N6TaTh2V (#14) was studied in DFT (r2SCAN), where its ρ_calc equals 10.49 g/cm³, its E_compound − E_competing phases equals 47 meV per atom and its atomization energy per atom equals 6.88 eV/atom.
AuBeF5 (#15) was studied in r2SCAN+rVV10 (remark: the magnetic order is undecided), where its max. atomic moment equals 0.60 μB, its μ_0M_s equals 0.00 T, its absolute value of the spin polarization at EF equals 0.0 % and its energy gain of the FM state over the most stable alternative spin configuration equals 0.0 meV per magnetic atom.